Computed values

gas-phase ion-pair formation e⁻ + HfCp(NMe2) → Hf(NMe2)⁺ + Cp⁻ + e⁻ by ωB97M-V//ωB97X-D3(BJ) (remark: not checked against measurements; spin-contaminated) -> thermodynamic threshold (T = 0 K) 8.30 eV